Simulation summary

r2SCAN gives the CoGa₄ (11-23) surface (space group R-3m) (non-spin-polarized) a surface energy of 0.98 J/m2.
vdW-DF3-opt2 gives Si₃₁P₂Se₃₁S₃₂ (space group P1) a net magnetization of 0.00 Bohr magnetons per atom.
r2SCAN+rVV10 gives the Ni₂GeSe (111) surface (space group Pmma) a work function of 4.75 eV.
HSE06 gives ZnAl2SiAs4 (space group I-42m) a formation energy of -0.44 eV per atom.
r2SCAN gives Na4LiCu5O6F2 (space group P21/m) a formation energy of -1.46 eV per atom.
r2SCAN predicts that the ScTi₂N₃ (110) surface (space group P4/nmm) has a work function of 2.57 eV.
r2SCAN+U predicts that Cr₂TiO₅ (space group P-1) has a formation energy of -2.71 eV per atom.
r2SCAN predicts that Ti4Ge2N3 (space group P-3m1) has an area-weighted mean surface energy from the Wulff construction of 1.13 J/m2, a Wulff area fraction of the main facet family of 39 %, a Wulff shape flatness of 1.75, a particle elongation (Gibbs–Wulff construction) of 1, a sphericity of the Wulff shape of 0.82 and a 5 nm particle formation energy of -1.242 eV per atom.